Computed values

LAK run on (11-20) Pb2SSe surface (R-3m), 8.5 Å film finished: VBM depth below vacuum = 4.79 eV
PW91 run on NbNiAl2 (I-4m2) finished: electronic density of states near the Fermi level (within about 0.4 eV) = 0.811 states/eV per atom
DFT-r2SCAN run on (010) WMo2 surface (C2/m), 4.4 Å film finished: electron work function = 4.47 eV
DFT-PBEsol run on Ge2SeS3 (P1) finished: electron band mass = 1.02 m₀
DFT-PBE run on (110) PtInGa surface (F-43m), 6.6 Å film finished: electron work function = 4.35 eV
PET-MAD-S 1.6+D3(BJ) (machine-learned potential) run on Cd3Br2Cl4 (P-1) finished: Hill shear modulus = 10.88 GPa, Hill Young's modulus EH = 27.96 GPa, frequency of the highest optical mode at Γ in the computed cell = 222.3 cm-1, E_mix (ref. CdCl2 and CdBr2, both R-3m) = 2.794 meV per atom, Poisson's ratio νH in the Hill approximation = 0.285
DFT-PBE run on (001) rock-salt zirconium monocarbide surface (Fm-3m), 7.1 Å film finished: E_surf = 1.61 J/m² [observed: ZrC (Fm-3m): mean surface energy = 0.9 J/m²]
DFT-PBE run on TiPt3, film, in (111) orientation,, about 9 Å thick, with Pd for the outermost Pt finished: electronic density of states near the Fermi level (within about 0.2 eV) = 0.574 states/eV per atom
revPBE+D3 run on Hg3S2Te (C2), Se substituting for S (SeS), 1 in 8 finished: substitution energy E_sub = 0.34 eV
DFT-PBEsol run on Al3GaAs2N2 (Fmm2) finished: formation energy = -0.50 eV atom⁻¹
DFT-PBE run on open-framework silicon (Si24), (001) facet, 19.0 Å film, hydrogen-capped finished: electron affinity (EA) = 3.86 eV
SevenNet-l3i5+D3(BJ) (machine-learned potential) run on BaTa2O6 (Pbam) (remark: without LO-TO splitting) finished: top zone-centre optical mode = 810 cm-1